Simulation summary

Task: estimate the RPBE at r2SCAN's lattice result for a pair made of Cl substituting for O and the Zr vacancy (Cl_{O}–V_{Zr}) in monoclinic zirconium(IV) oxide (charge -1, at a 3-fold site of O, C1 symmetry).
Answer: length of the defect's Cl-O bond 1.687 Å